## zirconium tritelluride (Cmcm), (1 1 0) surface
r2SCAN+D4 results
surface energy: 0.11 J/m2

## ordered K<sub>0.5</sub>Na<sub>0.5</sub>MgHF<sub>2</sub> (Immm), (1 0 0) surface
DFT-r2SCAN results
surface energy: 0.50 J/m2

## TiMo2 (P-3m1), (01-11) surface
DFT-r2SCAN results
surface energy: 2.58 J/m2

## Mg<sub>3</sub>H<sub>4</sub>O (Cmcm), (0 1 0) surface
r2SCAN+rVV10 results
surface energy: 0.63 J/m2

## gallium arsenide, (3 1 1) surface
r2SCAN+rVV10 results
surface energy: 1.04 J/m2
expt.: GaAs (F-43m): surface energy 0.73 J/m² (single crystal, (110) face, indentation bend fracture)

## TaSn<sub>2</sub>Pb<sub>4</sub>AsO<sub>13</sub> (Pc), (0 1 1) surface
DFT-r2SCAN results
remark: may be polar
surface energy: 0.92 J/m2

## FeNiBe2 (P4/mmm), (102) surface
DFT-r2SCAN results
surface energy: 2.59 J/m2

## BiCaF<sub>6</sub> (R-3), (11-23) surface
DFT-r2SCAN results
surface energy: 0.23 J/m2

## ordered ZnGe<sub>0.5</sub>Si<sub>0.5</sub>Sb<sub>2</sub> (I-4), (1 0 1) surface
DFT-r2SCAN results
remark: may be polar
surface energy: 0.64 J/m2

## Ni3Sn-type Ni<sub>3</sub>Zr, (10-11) surface, NM calculation
DFT-r2SCAN results
surface energy: 2.54 J/m2

## GeSbTe (P3m1), (0001) surface
r2SCAN+rVV10 results
surface energy: 0.22 J/m2

## Re<sub>4</sub>VTa<sub>5</sub> (P4/mmm), (1 0 5) surface
DFT-PBEsol results
surface energy: 3.23 J/m2

## Zn<sub>3</sub>AsI<sub>3</sub> (Pmm2), (0 1 1) surface
r2SCAN+rVV10 results
surface energy: 0.45 J/m2

## Pd3CuZn5 (I4mm), (112) surface
DFT-r2SCAN results
surface energy: 1.31 J/m2

## BeFe<sub>2</sub>As<sub>2</sub> (P2<sub>1</sub>/m), (0 0 1) surface
DFT-r2SCAN results
surface energy: 0.65 J/m2

## Ga<sub>2</sub>Hg<sub>3</sub>Cu<sub>2</sub>S<sub>2</sub>Cl<sub>6</sub> (C2/c), (0 1 0) surface
DFT-r2SCAN results
surface energy: 0.10 J/m2

## Ta<sub>3</sub>MgN<sub>4</sub> (P6<sub>3</sub>/mmc), (10-12) surface
DFT-r2SCAN results
surface energy: 2.38 J/m2

## ZnGaON (P3m1), (11-20) surface
DFT-r2SCAN results
surface energy: 1.60 J/m2

## In<sub>4</sub>Ag<sub>3</sub>NaS<sub>8</sub> (R-3m), (11-20) surface
DFT-r2SCAN results
surface energy: 0.55 J/m2

## BiPb<sub>3</sub>In (Cm), (0 0 1) surface
r2SCAN+rVV10 results
surface energy: 0.48 J/m2

## Mn2NiBe (P4/nmm), (110) surface
DFT-r2SCAN results
surface energy: 2.14 J/m2

## CaBaPH (R3m), (10-14) surface
r2SCAN+rVV10 results
surface energy: 0.44 J/m2

## Bi<sub>2</sub>SnSb<sub>2</sub> (P-3m1), (01-11) surface
DFT-r2SCAN results
surface energy: 0.35 J/m2

## Hf<sub>6</sub>O (P-31c), (11-22) surface
DFT-r2SCAN results
surface energy: 1.96 J/m2